First-principles data

PBE run on HfGa2-type TiAl2, Pb atom occupying an Al lattice site (next to 6 Al and 6 Ti), 1 in 16 finished: density of electronic states g(E) within roughly 0.4 eV on either side of the Fermi level = 0.490 states/eV per atom
r²SCAN run on rhombohedral Al2NP (No. 166), S atom occupying a P lattice site, 1 in 7 finished: density of electronic states g(E) within roughly 0.4 eV on either side of the Fermi level = 0.152 states/eV per atom